Calculated properties

crystal, system, theory, remark, result
"adsorbed SiH₃Cl on tetragonal MoSi₂(112) (Si termination, 16.9 F/nm² preadsorbed)", surface cell area 1.24 nm², rev-vdW-DF2, the surface itself rearranges; the layer has a lower arrangement that the search missed; may include a further rebuilding of the surface, longest Si–H bond in the adsorbed species 1.49 angstrom; r(Si–Cl) within the adsorbate 2.08 angstrom
SiH3CH3 adsorbed on Co/Si-terminated CoSi(100) precovered with 3.4 CO per nm², 1.17 nm² cell, rev-vdW-DF2, -, longest Si–H bond in the adsorbed species 1.81 angstrom